DFT results

Within MACE-MPA-0 (machine-learned potential), Cu2 In4 Lu1 Y1 (Amm2) is found to have a wavenumber of the lowest-lying optical phonon at the Brillouin zone centre (negative if imaginary) of 55.23 cm-1.